## Ir$_{3}$PdGeSi$_{3}$ in Pm, #6
GGA-PBE results
remark: doubtful: it includes the strain energy of another functional's geometry
E$_{f}$: -0.56 eV/atom

## Ba$_{3}$HfTi$_{2}$O$_{9}$ in P4mm, #99
RPBE results
remark: doubtful: it includes the strain energy of another functional's geometry
E$_{f}$: -3.21 eV/atom

## ordered InP$_{0.5}$As$_{0.5}$ in Cm, #8
r²SCAN results
E$_{f}$: -0.38 eV/atom

## ordered Hf$_{0.25}$Zr$_{0.25}$Ti$_{0.5}$O$_{2}$ in P2, #3
GGA-PBE results
E$_{f}$: -3.26 eV/atom

## Be$_{8}$NiZn$_{4}$ in I4/mmm, #139
GGA-PBE results
E$_{f}$: 0.15 eV/atom

## ordered Ta$_{0.75}$Nb$_{0.25}$P in Pmmm, #47
LDA results
remark: doubtful: it includes the strain energy of another functional's geometry
E$_{f}$: -0.55 eV/atom

## Ba2FeNbO6 in Amm2
r²SCAN results
remark: doubtful: it includes the strain energy of another functional's geometry
E$_{f}$: -2.79 eV/atom

## Sc5N4P in I4/m
PET-MAD-S 1.6 (machine-learned potential) results
E$_{f}$: -1.93 eV/atom

## Pb2FeNbO6 in Pmm2, spins ferromagnetic
LAK results
remark: doubtful: it includes the strain energy of another functional's geometry
E$_{f}$: -2.03 eV/atom

## cubic HfO$_{2}$ in Fm-3m, #225
GGA-PBE results
E$_{f}$: -3.37 eV/atom
experimental value: HfO2 (phase not stated): formation enthalpy = -1145.5 kJ/mol

## SnHfSi$_{2}$O$_{8}$ in Imm2, #44
MACE-MPA-0 (machine-learned potential) results
E$_{f}$: -2.63 eV/atom

## PbSnO$_{2}$Se in I4mm, #107
GGA-PBEsol results
E$_{f}$: -0.93 eV/atom

## ordered Sn$_{0.5}$Ge$_{0.5}$Sb$_{4}$S$_{7}$ in P2/m, #10
LDA results
E$_{f}$: -0.33 eV/atom

## IrCoSi$_{4}$ in R-3m, #166
RPBE results
remark: doubtful: it includes the strain energy of another functional's geometry
E$_{f}$: -0.37 eV/atom

## MnPtNi6 in Pmm2
r²SCAN results
remark: doubtful: it includes the strain energy of another functional's geometry
E$_{f}$: -0.11 eV/atom

## Al3As2Sb in P3m1
r²SCAN results
E$_{f}$: -0.47 eV/atom